1. cubic TlLa₃O (Pm3̄m, cubic): r²SCAN shear elastic modulus 38 GPa, tensile modulus 96 GPa
2. KBS2 (R-3c): r²SCAN shear elastic modulus 6 GPa, tensile modulus 17 GPa
3. orthorhombic FeTbB (Pnma, orthorhombic): r²SCAN shear elastic modulus 46 GPa, tensile modulus 119 GPa
4. hexagonal Au₂Ag₃Ba₃ (P6̄2m, hexagonal): r²SCAN shear elastic modulus 15 GPa, tensile modulus 39 GPa